Simulation summary

YTiB4 in P6/mmm, hexagonal, lattice parameters set to YZrB4 values by LDA (VWN) → theoretical electronic band gap 0.00 eV
Hf3VSi4 in Pmmm, orthorhombic, lattice parameters set to Ti3VSi4 values by HSE06 → theoretical electronic band gap 0.00 eV